{"compound": "AgAlTeS", "space_group": "Cc", "system": "conduction electrons", "method": "r2SCAN with spin–orbit coupling", "(PF/τ)_max (600 K, abs(S) ≥ 100 μV/K) [×10¹⁰ W/(m K² s)]": 4.7, "(PF/τ)_max (900 K, abs(S) ≥ 100 μV/K) [×10¹⁰ W/(m K² s)]": 12}
{"compound": "MgSnAsP", "space_group": "Cc", "system": "free holes", "method": "HSE06 with spin–orbit coupling", "max. power factor/τ (T = 300 K) [×10¹⁰ W/(m K² s)]": 10, "max. power factor/τ (T = 600 K) [×10¹⁰ W/(m K² s)]": 34, "max. power factor/τ (T = 900 K) [×10¹⁰ W/(m K² s)]": 60}
{"compound": "protonated trititanate", "space_group": "C2/m", "system": "conduction electrons", "method": "HSE06 with spin–orbit coupling", "max. power factor/τ (T = 300 K) [×10¹⁰ W/(m K² s)]": 9.9, "max. power factor/τ (T = 600 K) [×10¹⁰ W/(m K² s)]": 16, "max. power factor/τ (T = 900 K) [×10¹⁰ W/(m K² s)]": 19}
{"compound": "La2Si2O7", "space_group": "C2/m", "system": "holes", "method": "r2SCAN with spin–orbit coupling", "max. power factor/τ (T = 300 K) [×10¹⁰ W/(m K² s)]": 14, "max. power factor/τ (T = 600 K) [×10¹⁰ W/(m K² s)]": 19, "max. power factor/τ (T = 900 K) [×10¹⁰ W/(m K² s)]": 20}
{"compound": "bismuth indate", "space_group": "R3c", "system": "conduction electrons", "method": "r2SCAN with spin–orbit coupling", "max. power factor/τ (T = 300 K) [×10¹⁰ W/(m K² s)]": 15, "max. power factor/τ (T = 600 K) [×10¹⁰ W/(m K² s)]": 29, "max. power factor/τ (T = 900 K) [×10¹⁰ W/(m K² s)]": 33}
{"compound": "Ba₂AgBi", "space_group": "Fm3̄m", "system": "conduction electrons", "method": "r2SCAN with spin–orbit coupling", "remark": "The undoped crystal's own electrons and holes change the coefficient by 10 μV/K or more up to 10¹⁸ per cm³ at 300 K, up to 10¹⁹ at 600 K and up to 10²⁰ at 900 K, and the second set's often at heavier doping and lower temperature too. Those values hang on the gap, and on giving electrons and holes the same relaxation time. r2SCAN usually makes a gap too narrow. HSE06 gives these bands a gap of 0.23 eV", "max. power factor/τ (T = 300 K) [×10¹⁰ W/(m K² s)]": 20, "max. power factor/τ (T = 600 K) [×10¹⁰ W/(m K² s)]": 46, "max. power factor/τ (T = 900 K) [×10¹⁰ W/(m K² s)]": 65}
{"compound": "CaGe(PO₄)₂", "space_group": "C2/c", "system": "conduction electrons", "method": "r2SCAN with spin–orbit coupling", "max. power factor/τ (T = 300 K) [×10¹⁰ W/(m K² s)]": 6.0, "max. power factor/τ (T = 600 K) [×10¹⁰ W/(m K² s)]": 17, "max. power factor/τ (T = 900 K) [×10¹⁰ W/(m K² s)]": 28}
{"compound": "Ca₃Rh(CN)₃", "space_group": "P6₃/m", "system": "free holes", "method": "HSE06 with spin–orbit coupling", "max. power factor/τ (T = 300 K) [×10¹⁰ W/(m K² s)]": 25, "max. power factor/τ (T = 600 K) [×10¹⁰ W/(m K² s)]": 30, "max. power factor/τ (T = 900 K) [×10¹⁰ W/(m K² s)]": 26}